{"compound": "HfSe (100) surface", "space_group": "I4₁md, tetragonal", "system": "8.8 Å thick layer", "method": "r2SCAN", "E_surf [J m⁻²]": 1.45}